DFT results

compound  space group  method  instantaneous m_loc along one axis (DMFT, frontier bands) [Bohr magnetons]
tetragonal Mg₄VO₅  I4/m, tetragonal  r²SCAN+DMFT on the frontier bands at 600 K  3